First-principles data

- Ag<sub>2</sub>In<sub>2</sub>Sn(101) surface in P4/mbm, 6.1 Å thick film: DFT-PBEsol (remark: doubtful) density of electronic states g(E) within roughly 0.2 eV on either side of the Fermi level 0.387 states/eV per atom
- TaCo<sub>4</sub>Ga<sub>3</sub>(100) surface in I4/mmm, 8.2 Å thick film: DFT-HSE06 density of electronic states g(E) within roughly 0.2 eV on either side of the Fermi level 0.276 states/eV per atom, spin polarization near the Fermi level -11.54 %, largest local magnetic moment (spin contribution) 1.691 μ_B